First-principles data

aluminium niobate (AlNbO4) (#216) | PBEsol (remark: without LO-TO splitting) | highest-frequency Γ mode without LO–TO splitting: 1031 cm⁻¹
AlCrO2Cl2 (#25) | r2SCAN+D3(BJ)+SOC | net spin moment: 0.5 μB/atom
K2LiNbO4 (#82) | PBEsol | calculated Eg: 4.5 eV
Mg2Ge2P3N (#5) | r2SCAN | E_form: -0.4 eV per atom
Ta2Pd3Ag (#99) | PBEsol | product of resistivity and electron mean free path along the c direction: 39.25 10⁻¹⁶ Ω m²
Pb2TiSiO6 (P4/mmm) | HSE06 | calculated direct band gap: 1.960 eV
Na3MnH6 (#148), -2.4% biaxial strain in the (11-20) plane | HSEsol | atomic volume: 10 A^3/atom
Zr2WTa3 (#166) | HSE06 | lowest ω_opt(Γ) (< 0 if imaginary): 89.06 cm⁻¹
Ti2ZnGe3 (Amm2), +2% biaxial strain in the (100) plane, other dimensions held | r2SCAN+SOC | density of states within about 0.2 eV of the Fermi energy: 0.485 states/eV per atom | strain energy: 9.653 meV per atom | direction-averaged in-plane stress σip (positive for tension): 4.691 GPa
BaNiPF (P4/nmm), +0.8% biaxial strain in the (001) plane | r2SCAN | strain along the (001) plane normal: -0.840 %
LaRuNi (#74) | PET-OMat-S (machine-learned potential) | bulk modulus B0: 115 GPa
Li2In (#139) | rSCAN | density of states within about 0.2 eV of the Fermi energy: 0.235 states/eV per atom | ⟨vF⟩: 10.86 10⁵ m/s